Simulation summary

Within rev-vdW-DF2, P(NMe2)3 adsorbed on bare Cu(111) (adsorbed without dissociation, 1.14/nm²) is found to have a shortest interfacial P-Cu bond, adsorbate P to substrate Cu of 2.34 angstrom.